{"compound": "SrPd₄In₆", "space_group": "I4̄2m, no. 121", "system": "(001) surface, film 10.0 angstroms in thickness", "method": "r2SCAN+D3(BJ)-ATM", "surface energy [J/m2]": 1.22}
{"compound": "Ca₂MgPt₇P₃", "space_group": "I4̄m2, no. 119", "system": "neutral Pt vacancy (site 2 of 4), vs. pure elements, 26 atoms/cell", "method": "LDA", "remark": "doubtful: it includes the strain energy of another functional's geometry", "formation energy E_f [eV]": 1.90}
{"compound": "Mn₂NiAl₃", "space_group": "P4/mmm, no. 123", "method": "HSE06", "remark": "doubtful: it includes the strain energy of another functional's geometry", "formation energy [eV/atom]": -0.29}
{"compound": "Sc₄O", "space_group": "Pm3̄m, no. 221", "system": "neutral Sc vacancy (12-fold site), 35-atom simulation cell", "method": "PBEsol", "electronic DOS in a window of about ±0.4 eV centered on the Fermi energy [states/eV per atom]": 1.310}